DFT results

DFT (PBEsol) predicts that RbAuSeTe2 [C2/c, no. 15] has a formation enthalpy of -0.38 eV per atom. r2SCAN meta-GGA predicts that HIrS2 [R3m, no. 160] has a formation enthalpy of -0.37 eV per atom. rMS-RPBEl predicts that RuRh3Al4 [P4/mmm] has a formation enthalpy of -1.08 eV per atom. DFT (PBEsol) predicts that barium zirconium sulfide [Cmmm, no. 65] has a formation enthalpy of -1.86 eV per atom. HSE06 hybrid DFT gives TiNiAg [I4mm, no. 107] a formation enthalpy of -0.14 eV per atom. DFT-LDA predicts that CdY4Se7 [Cm] has a formation enthalpy of -1.69 eV per atom. PBEsol+SOC gives Sn3Ge5 [Amm2, no. 38] (remark: doubtful: it includes the strain energy of another functional's geometry) a formation enthalpy of 0.06 eV per atom. DFT (PBEsol) gives YMnIr2Al [I-4m2, no. 119] (remark: not the ground state) a formation enthalpy of -0.54 eV per atom. r2SCAN meta-GGA gives VMoSb4 [Cm, no. 8] a formation enthalpy of -0.05 eV per atom. r2SCAN meta-GGA gives Fr2AgScBr2Cl4 [I4/mmm] a formation enthalpy of -2.00 eV per atom. DFT (PBEsol) gives WPt5 [P-62m] a formation enthalpy of -0.19 eV per atom. r2SCAN meta-GGA predicts that Ga2BAs2Sb [Imm2, no. 44] has a formation enthalpy of -0.17 eV per atom.